Simulation summary

## monoclinic zirconium dioxide, Zr-site Rh (Rh<sub>Zr</sub>), charge 0, spin 1/2, about C1 symmetry, nucleus: Zr with 7 O at 2.06 to 2.28 Å, 3.41 Å from the atom with the most spin
PBEsol on HSE06 geometries results
remark: not checked against measurements
e²qQ/h (⁹¹Zr): -22.4 MHz

## HfZrO<sub>4</sub> (HZO) (Pc, No. 7), Y–C complex (Y<sub>Zr</sub>–C<sub>O</sub>), polar orthorhombic phase, Hf and Zr in alternate (001) planes, charge +2, spin 1/2, on the O site with 2 Hf and 2 Zr at a mean 2.19 Å, about C1 symmetry, nucleus: Zr with 6 O at 2.06 to 2.19 Å and 1 C at 2.34 Å, 2.34 Å from the atom with the most spin
PBEsol on HSE06 geometries results
e²qQ/h (⁹¹Zr): 25.4 MHz
site spin magnetisation (Voronoi-cell integration): 0.078 electrons